We ran r²SCAN on the (112̄0) face of GdCdSn (space group P6₃/mmc) and found that its work function φ is 4.14 eV.